Formula & Symmetry & Case & Method & Remark & Result \\
\hline
GaPOS$_{3}$ & P1, No. 1 & neutral point defect Vac$_{\mathrm{Ga}}$, 36 atoms per supercell & r2SCAN+rVV10 & - & total spin magnetic moment of the cell 1 μB; maximum atom-resolved spin moment 0.327 μB \\
Zr3Ti3GaSb2 & P-62m & - & DFT-r2SCAN & - & unit cell dimension a 7.254 Å; lattice parameter c 3.931 Å \\
Al$_{7}$Cu$_{2}$Y$_{2}$La & C2/m, No. 12 & neutral point defect La$_{\mathrm{Y}}$, 36-atom cell, μ$_{i}$ = μ$_{i}$(pure element) & PET-OMat-S (machine-learned potential) & - & ΔE$_{f}$ 0.3 eV \\
Ga$_{6}$Mn$_{5}$ & Immm, No. 71 & (001)-oriented surface, thickness t = 11.8 Å & r2SCAN+rVV10 & doubtful: it includes the strain energy of another functional's geometry & surface energy γ 1.3 J/m^2 \\
Sn$_{4}$Cd$_{4}$Se$_{5}$STe$_{2}$ & I4mm, No. 107 & - & DFT-r2SCAN & - & formation enthalpy -0.5 eV per atom \\
CrCsSe$_{2}$ & R$\bar{3}$m, No. 166 & - & MACE-MPA-0 (machine-learned potential) & - & volume per atom 27 Å³ per atom \\
TaNb2Mn3 & P4/mmm & (110) surface, 4.3 Å film & PBEsol+DMFT & - & largest paramagnetic-state d-shell local moment at long times 1.597 μB; largest instantaneous d-electron local moment 2.542 μB; m*/m$_{band}$ 2.184 \\
WV2O6 & P42/mnm & (001) surface, 17.2 Å film & BEEF-vdW & doubtful: it includes the strain energy of another functional's geometry & surface energy γ 1.3 J/m^2 \\
SnCu$_{8}$ & I4/mmm, No. 139 & - & SevenNet-l3i5 (machine-learned potential) & - & volume per atom 13 Å³ per atom \\
Zn$_{2}$MgTe$_{3}$ & C222$_{1}$, No. 20 & - & DFT-PBEsol & - & volume per atom 30 Å³ per atom \\
CoIr$_{6}$Ru$_{5}$ & Immm, No. 71 & (001)-oriented surface, thickness t = 5.7 Å & PBEsol+DMFT & - & largest paramagnetic-state d-shell local moment at long times 0.676 μB; largest instantaneous d-electron local moment 1.651 μB; m*/m$_{band}$ 1.311 \\
Zn4SnSiGe2P8 & Cm & - & DFT-r2SCAN & - & volume per atom 20 Å³ per atom \\
CuNi$_{3}$Y$_{2}$ & P6$_{3}$/mmc, No. 194 & neutral point defect Vac$_{\mathrm{Y}}$, 36 atoms per supercell & vdW-DF2 & - & near-Fermi-level density of states (DOS, window half-width ≈ 0.4 eV) 0.601 states/eV per atom \\
Al$_{6}$GaN$_{3}$P$_{4}$ & R3m, No. 160 & neutral point defect Vac$_{\mathrm{N}}$ (next to 3 Al and 1 Ga), 42 atoms per supercell & DFT (LDA) & - & computed HOMO-LUMO energy gap ΔE$_{HL}$ 0.000 eV \\
ZnCd$_{5}$O$_{6}$ & C2/m, No. 12 & (010)-oriented surface, thickness t = 14.7 Å & DFT-HSE06 & - & surface energy γ 1.2 J/m^2 \\
Ir$_{2}$Mn$_{3}$Se$_{8}$ & C2/m, No. 12 & - & HISS & not the ground state & volume per atom 23 Å³ per atom \\
Al$_{2}$CuPt$_{2}$ & P4/mbm, No. 127 & - & OFR2 & - & near-Fermi-level density of states (DOS, window half-width ≈ 0.4 eV) 0.245 states/eV per atom \\
ZnCdSeTe & P1, No. 1 & neutral point defect Vac$_{\mathrm{Zn}}$ (site 2 of 4), 32-atom cell, μ$_{i}$ = μ$_{i}$(pure element) & BEEF-vdW & doubtful: it includes the strain energy of another functional's geometry & ΔE$_{f}$ 2.5 eV \\
Y$_{2}$BaS$_{3}$ & P$\bar{3}$m1, No. 164 & (10$\bar{1}$0)-oriented surface, thickness t = 10.3 Å & MACE-MPA-0 (machine-learned potential) & - & surface energy γ 1.1 J/m^2 \\
AgAuPdLa & R3m, No. 160 & (11$\bar{2}$0)-oriented surface, thickness t = 11.5 Å & r2SCAN+SOC & - & computed band gap 0.0 eV \\
Hf2Au2In & P42/mnm & (100) surface, 11.2 Å film & DFT-PBEsol & - & surface energy γ 1.9 J/m^2 \\
AlB$_{4}$N$_{4}$P & Cm, No. 8 & - & DFT-PBEsol & doubtful & electron band mass 0.35 m_e \\
Cd2Zn3STe4 & Cm & neutral S vacancy, 40-atom cell & GW (G0W0@r2SCAN) & - & computed largest eigenvalue gap in the neighborhood of the Fermi level 1.809 eV; computed HOMO-LUMO energy gap ΔE$_{HL}$ 1.809 eV \\
Cs2Rh2NiS4 & Fmmm & - & DFT-r2SCAN & doubtful: so small a gap may close between the k-points & computed band gap 0.1 eV \\